DFT results

aluminum nitride, Ti substituting for Al neighboring a H interstitial, charge -2, spin 1, about Cs symmetry, nucleus: Al with 4 N at 1.80 to 1.91 Å, 3.15 Å from the atom with the most spin, mean of 2 alike by PBEsol on HSE06 geometries -> quadrupole coupling eQVzz/h of ²⁷Al -5.90 MHz, net spin on the atom (in its Voronoi cell) 0.014 electrons
reaction Ni(PF3)4(g) + SiCl4(g) + 2 H2(g) → NiSi(s) + 4 PF3(g) + 4 HCl(g) by optB88-vdW//rev-vdW-DF2 (remark: this method missed its lab check, putting depositions too far uphill) -> reaction free energy with each gas at 1 bar (200 °C) 0.77 eV, reaction free energy with each gas at 1 bar (300 °C) 0.12 eV, reaction free energy with each gas at 1 bar (400 °C) -0.51 eV